DFT results

## Au5SiSb [P4/mmm]
r²SCAN+SOC results
DOS near E_F (about ±0.4 eV): 0.275 states/eV per atom

## SrPbCuO3 [C2/c]
DFT (r2SCAN) results
remark: doubtful: the cell and its end members may not have kept one structure
mixing enthalpy with respect to Immm Sr2CuO3 and Immm Pb2CuO3: -15.55 meV/atom